Computed values

We ran r2SCAN ΔSCF on r2SCAN+rVV10 geometries on a Ga atom (bonded to 3 C, and to N of the surface) of intact adsorbed GaEt3 on Si(100)-(2×1):H,NH2 with one of each on every dimer and all NH2 along the same edge of the row (at a coverage of 0.85/nm²) (remark: its lab check passed, but had no case like this; its calibration, in a metal, may not carry over) and found that its core-level Ga 2p3/2 binding energy (from the vacuum level of the adsorbate-free surface, calibrated to one measured line) is 1120.00 eV. We ran optB88-vdW//rev-vdW-DF2 on the elementary step acac* + N2H4* -> Hacac* + NH2NH* on the Pt(111) surface (Hacac: acetylacetone (enol), acac: acetylacetonate) (remark: the same calculation in rev-vdW-DF2 missed its lab check; a lower minimum lies just before the saddle) and found that its activation barrier from the separately adsorbed reactants is 0.13 eV. When Ti at the Al position in AlInP2 (P-4m2, no. 115) is calculated with HSE06 (remark: this method missed its lab check on levels), the emission width at 300 K (electron capture at charge +1) is 0.27 eV. When an O atom (of a hydroxyl; neighbours Zn at 2.06 Å (which has 4 O), In at 2.23 Å (6 O), In at 2.31 Å (6 O); H at 0.980 Å; 0.98 Å from the defect) at interstitial H (charge +1; as a hydroxyl; nearest metals In at 2.6 Å, Zn at 2.6 Å, In at 2.7 Å, In at 3.1 Å and In at 3.2 Å) in amorphous indium zinc oxide with an atomic In:Zn ratio of 2:1 (broadened by 1 eV, energy scale aligned to the experimental peak of ZnO) is calculated with LAK with a full core hole on r2SCAN geometries (remark: not checked against measurements; a learned potential made the glass; includes a lasting rearrangement of the glass), the peak cross-section of the O K-edge absorption (the only peak) is 1.27 Mb. When the gas-phase reaction Ru(dmbd)(CO)2 + Si(CH3)(OSiH3)3 → Ru(Si(OSiH3)3)(dmbd)(CH3)(CO)2 (second reactant: a molecular model of a methyl; surface modeled: a low-k organosilicate; dmbd: 2,3-dimethylbutadiene) is calculated with PBE0-D3(BJ)//ωB97X-D3(BJ) (remark: not checked against measurements; the pair has a much lower bound form, so the molecule may stay on the site instead), the reaction enthalpy at 298 K is -6.2 kJ/mol. We ran HSE06 on N on O's site with added H near the interface of amorphous Al2O3 on amorphous InGa3Zn2O8 (2.5 Å into the amorphous InGa3Zn2O8 from interface 1) (remark: one site in one model; a metastable level; the glass itself may hold the carrier; the passivant doesn't stay bonded at the defect; includes a wider rearrangement of the stack; this method missed its lab check) and found that its transition level above valence band of amorphous InGa3Zn2O8 (+1/0) is 0.88 eV. We ran HSE06-D3(BJ)//r2SCAN+rVV10 on the etch step *Ga + *AsH + HF(g) + NH3(g) → *Ga-F + *AsH-H + NH3(g) (HF splitting its H-F bond over Ga and AsH, with NH3 as the proton's relay) on GaAs(110) with one OH on each top Ga and one H on each top As (in-plane supercell area: 1.35 nm2) (remark: not checked against measurements; other bonds change too; the surface is metastable, as it has a lower form) and found that its reaction energy (from the separated reactants to the separated products) is 1.15 eV and its reaction energy (from the separated reactants to the adsorbed products, before desorption) is 0.39 eV. When a Zr atom (in C7H12NOZr; bonded to O, N and 5 C, and to 3 O of the surface) of the adsorbed product of the step O-Zr(C5H5)(NMe2)2* + H2O → O-Zr(C5H5)(NMe2)(OH)* + HNMe2 (earlier: ZrCp(NMe2)3 binds at O-H and loses NMe2 as HNMe2) on (0001) face of hexagonal-phase La2O3 after hydroxylation, with OH at an areal density of 10.0 nm⁻² (at a coverage of 0.83/nm²) is calculated with PBEsol ΔSCF on r2SCAN+rVV10 geometries (remark: its lab check passed, but had no case like this; one of several forms of this termination; the surface is metastable, as it has a lower form; its calibration, in a metal, may not carry over; the product may have lower forms; a little less sure, as it converged slowly; less sure for a transition metal in a compound), the core-level Zr 3d5/2 binding energy (from the vacuum level of the adsorbate-free surface, calibrated to one measured line) is 184.38 eV.